Calculated properties

With r²SCAN+rVV10, we obtain for Ga3S4 (P1, triclinic) a formation energy of -0.74 eV/atom. With r²SCAN+U, we obtain for TaV2O6 (Pc, monoclinic) a largest atomic magnetic moment of 1.43 Bohr magnetons, a μ_0M of 0.36 T and an energy gain of the FM state over the most stable alternative spin configuration of 6 meV per magnetic atom.